Simulation summary

Calculations on NiIrTiSc (space group F-43m, #216) with r2SCAN+rVV10 yield a mean density of states in a window of roughly ±0.2 eV centred on E_F of 0.790 states/eV per atom and an average Fermi velocity of 3.478 10⁵ m/s.
With r²SCAN, we obtain for Al8C3N4 (space group R-3m, #166) a mean density of states in a window of roughly ±0.4 eV centred on E_F of 0.080 states/eV per atom.
Calculations on Nb4Ba3O12 (space group Im-3m, #229) with DFT-LDA (remark: doubtful) yield a mean density of states in a window of roughly ±0.4 eV centred on E_F of 0.173 states/eV per atom.
Calculations on Ruddlesden-Popper Cd2Rb3Cl7 with GGA-PBEsol yield an elastic stiffness constant C33 of 44.18 GPa, an elastic stiffness constant C44 of 6.89 GPa, an isotropic Poisson ratio (VRH) of 0.321, a longitudinal acoustic velocity (polycrystalline average) of 3.375 km/s, a speed of sound (shear waves, polycrystal) of 1.733 km/s and a Debye temperature from elastic constants of 187.4 K.
Calculations on Sn3Si4Ge7 (space group Imm2, #44) with HSE yield a calculated widest DOS gap near the Fermi level E_F of 0.525 eV and a calculated electronic gap between occupied and empty levels of 0.525 eV.
Calculations on Si substituting for P (next to 4 Al) in In2Al3P2As3 (space group Cm) (1 in 6) with r²SCAN yield a lattice constant a of 7.062 Å, a lattice parameter b of 4.080 Å, a lattice parameter c of 16.91 Å, an average distance from the impurity site to the 4 nearest atoms of 2.454 Å and a relative change in volume per atom of 0.712 %.
Calculations on a tantalum-on-nickel substitution (Ta_Ni) in BaNiO3 (barium nickelate) (space group P63mc, #186) (1 in 6) with SOGGA yield a total spin moment m_s of the cell of 1.001 Bohr magnetons and a largest atomic spin magnetic moment of 0.600 Bohr magnetons.
With MGGAC, we obtain for a thin (100)-oriented layer of Cu5Pd7 (about 7 Å thick ({10-10} on the underlying hexagonal axes), with Ni for the outermost Cu) a mean density of states in a window of roughly ±0.2 eV centred on E_F of 0.726 states/eV per atom, a spin polarization near E_F of -25.79 % and a largest atomic spin magnetic moment of 1.288 Bohr magnetons.
With r2SCAN+D3(BJ), we obtain for a 2D slab of Mo2Nb2O11 (space group R-3m, #166) (1 layer) a cleavage energy of 0.51 J/m2.
With GAM, we obtain for ZnAg2SiO4 (space group Pc, #7) a calculated widest DOS gap near the Fermi level E_F of 1.140 eV and a calculated electronic gap between occupied and empty levels of 1.140 eV.
Calculations on a (010)-oriented Ni2PtCo3Fe4 surface (space group Amm2, #38) (7.2 Å film) with MACE-MPA-0 (machine-learned potential) yield a surface formation energy of 2.30 J/m2.
With SOGGA, we obtain for Ba2Au6SiGe (space group P4mm) an E_f of -0.53 eV per atom.